InBi (Fm-3m) was studied in r²SCAN+rVV10, where its shear modulus equals 11 GPa and its modulus of elasticity equals 30 GPa.

Within r²SCAN, Th2B2C3 (Pnnm, #58) is found to have a shear modulus of 98 GPa and a modulus of elasticity of 244 GPa.

Ca8As5Br (I-4, #82) was studied in r²SCAN, where its shear modulus equals 28 GPa and its modulus of elasticity equals 69 GPa.

elpasolite Rb2KScF6 (Fm-3m) was studied in r²SCAN, where its shear modulus equals 16 GPa and its modulus of elasticity equals 43 GPa.

Within r²SCAN, PdSbTe (P213) is found to have a shear modulus of 36 GPa and a modulus of elasticity of 95 GPa.

Within PBEsol, ScTi2Co3 (P4/mmm, #123) is found to have a shear modulus of 52 GPa and a modulus of elasticity of 139 GPa.

Li4TaO4 (I4/m) was studied in r²SCAN, where its shear modulus equals 43 GPa and its modulus of elasticity equals 111 GPa.

Pd2Sn3 (P63/mmc, #194) was studied in r²SCAN, where its shear modulus equals 32 GPa and its modulus of elasticity equals 87.5 GPa.

YZnPO (R-3m, #166) was studied in r²SCAN, where its shear modulus equals 62 GPa and its modulus of elasticity equals 156 GPa.

Within r²SCAN+U, Cu2FeI4 (I-42m, #121) is found to have a shear modulus of 11 GPa and a modulus of elasticity of 28 GPa.

β-Si3N4 (P63/m) was studied in r²SCAN+rVV10, where its shear modulus equals 130 GPa and its modulus of elasticity equals 334 GPa. Measurements on it find a shear modulus of 125 GPa (β, ceramic, isotropic polycrystal) and a Young's modulus of 290 GPa (hot-pressed engineering ceramic).

HfMo2 (P63/mmc, #194) was studied in r²SCAN, where its shear modulus equals 68 GPa and its modulus of elasticity equals 184 GPa.

Mg3O2(OH)2 (P-3m1, #164) was studied in r²SCAN+rVV10, where its shear modulus equals 60 GPa and its modulus of elasticity equals 148 GPa.

Sc3FeAl3Ge2 (P-62m) was studied in r²SCAN, where its shear modulus equals 83 GPa and its modulus of elasticity equals 197 GPa.

Mn5Co6Si (Immm, #71) was studied in r²SCAN, where its shear modulus equals 129 GPa and its modulus of elasticity equals 322 GPa.

Ba2V2O7 (P-1) was studied in r²SCAN, where its shear modulus equals 21 GPa and its modulus of elasticity equals 56 GPa.

SmFe2H6 (P6/mmm, #191) was studied in r²SCAN, where its shear modulus equals 63 GPa and its modulus of elasticity equals 157 GPa.

Within r²SCAN, Ba3Ga4O9 (P-1, #2) is found to have a shear modulus of 27 GPa and a modulus of elasticity of 72 GPa.

Within r²SCAN+U, orthorhombic lanthanum orthoferrite is found to have a shear modulus of 85 GPa and a modulus of elasticity of 219 GPa. As measured, it has a Young's modulus of 213 GPa (ceramic).

Within r²SCAN, Cu7Ag (Pmmm, #47) is found to have a shear modulus of 46 GPa and a modulus of elasticity of 125 GPa.

Sr2Sn(OH)8 (P21/c, #14) was studied in r²SCAN+rVV10, where its shear modulus equals 35 GPa and its modulus of elasticity equals 88 GPa.

Cr3Rh3S8 (P-1, #2) was studied in r²SCAN, where its shear modulus equals 51 GPa and its modulus of elasticity equals 131 GPa.

Within r²SCAN, Ti4MnBi2 (I4/mcm, #140) is found to have a shear modulus of 54 GPa and a modulus of elasticity of 133 GPa.

AlSiTe3 (P-31m, #162) was studied in r²SCAN+rVV10, where its shear modulus equals 18 GPa and its modulus of elasticity equals 45 GPa.